Simulation summary

According to transition-state theory on optB88-vdW//r2SCAN+rVV10, the reaction [C6H6N]* + Hf(NMe2)4 → NMe2* + [C6H6N]Hf(NMe2)3* (Hf(NMe2)4 = tetrakis(dimethylamido)hafnium) at a full inhibitor layer of aniline (bound by aniline + OH* → C6H6N* + H2O; 2.3 per nm²) on hydroxylated monoclinic ZrO2(-111) with 4.5 bridging OH nm⁻² (supercell area 1.33 nm², p_gas = 10 Pa) (remark: not checked against measurements; from a constrained structure, not a true saddle; in the adsorbed product the ligand only bridges to the surface; the product can fall back, so it assumes a further step that takes 1 s; the top may be a constrained point on the way into the layer; with estimated vibrations) has a log10 of the site-normalised net rate (s⁻¹) at 150 °C, parallel reactions not considered of -11.8, a log10 of the site-normalised net rate (s⁻¹) at 250 °C, parallel reactions not considered of -13.6 and a log10 of the site-normalised net rate (s⁻¹) at 350 °C, parallel reactions not considered of -14.8.

According to rev-vdW-DF2, EtCp* → cyclo[C(CHCH3)CHCHCHCH]* + H* on Ru(10-11) has a C-H bond length in the transition state (breaking bond) of 1.44 angstrom, a ν_imag of the transition state (magnitude, slab frozen) of 672 cm⁻¹, a net adsorbate charge at the transition state from Bader analysis of -0.56 e and a ΔZPE‡ (forward) of -0.11 eV.